Simulation summary

| Compound | Case | Theory | Remark | Result |
|---|---|---|---|---|
| amorphous In-Ga-Zn oxide (In:Ga:Zn = 5:1:6) | O atom (bonded to 2 In and 1 Ga at 1.84 to 2.16 Å), defect-free, quenched sample 4 | DFT-r2SCAN | such values missed their lab check; a learned potential made the glass | oxygen-17 quadrupolar coupling C_Q 5.04 MHz; ηQ 0.46 |
| tetragonal (P42/nmc) HfO2 with Si on 6.25% of the cation sites, with the dopants filling adjacent cation planes in turn, normal to the polar phase's b axis | stress-free, Hf30Si2O64 cell | DFT (LDA) | the same calculation in r2SCAN+rVV10 missed its lab check | total energy difference with respect to the polar Pca2_1 polymorph -39.5 meV per formula unit |
| non-crystalline InGaZnO₄ | O atom (bonded to 2 In and 1 Ga at 1.83 to 2.11 Å), quenched structure 1, no defects | DFT-r2SCAN | such values missed their lab check; a learned potential made the glass | oxygen-17 quadrupolar coupling C_Q 5.63 MHz; ηQ 0.47 |
| Ruddlesden–Popper (RP) compound Ca₃Ti₂O₇ | Cmc21 symmetry, no applied stress, a ≤ b in the frame of the ideal RP cell | DFT (LDA) | not checked against measurements | mean polar off-centring of titanium along the a axis 0.041 Å; mean polar displacement Δ_Ti along b 0.041 Å; mean Ti polar displacement ⟨uc⟩ 0.000 Å |
| the aqueous equilibrium [TeO(OH)5]⁻ + H3PO4 ⇌ [Te(HPO4)(OH)5]⁻ + H2O | ligand, in any protonation state: phosphate | ωB97M-V/SMD//B3LYP-D4 with 12 explicit outer waters plus a DLPNO-CCSD(T) correction found without them | not checked against measurements, and ωB97M-V/SMD's mean absolute error on binding constants is 1.8 log units | logarithm of the equilibrium constant (log_10 K) at 25 °C 1.1 |
| metal–ferroelectric–metal stack (P4mm BaTiO₃ (001) film, RhAl (001) electrodes with Rh termination, short-circuited) | 16 cation planes thick, ending in TiO2 below and BaO above, CsCl-type RhAl strained to fit the film, abrupt single-domain model, polarized toward the top interface, reached by spontaneous reversal from the opposite polarity, planes counted from the interface that the polarization points away from | r2SCAN+rVV10 | not checked against measurements; the electrode is strained by up to 5.7% | mean QTAIM charge of the cations in cation plane 1 2.17 e; mean QTAIM charge of the cations in cation plane 2 1.57 e; mean QTAIM charge of the cations in cation plane 3 2.28 e; mean QTAIM charge of the cations in cation plane 4 1.56 e; mean QTAIM charge of the cations in cation plane 5 2.29 e; mean QTAIM charge of the cations in cation plane 6 1.56 e |
| ion-pair production in the gas phase (e + AlF₂Br → AlFBr⁺ + F⁻ + e) | - | CCSD(T)//ωB97X-D3(BJ) | not checked against measurements | thermodynamic threshold (T = 0 K) 11.32 eV |
| α-cristobalite SiO2(101) with 4.9 single silanols per nm² | O atom (in C3H11HfO6Ti; bonded to C and Ti; one of 2 alike) of the adsorbed product of the step Hf-O-H* + Ti(OMe)4 → Hf-O-Ti(OMe)3* + MeOH (earlier: HfCl4 binds at O-H and loses Cl as HCl, then H2O replaces the grafted group's Cl with OH, releasing HCl (three times)), coverage 0.61 per nm² | HSE06 ΔSCF on r2SCAN+rVV10 geometries | not checked against measurements; the product may have lower forms | core-level O 1s binding-energy shift (relative to O bonded to C and Ti in gaseous Ti(OMe)4) 0.66 eV |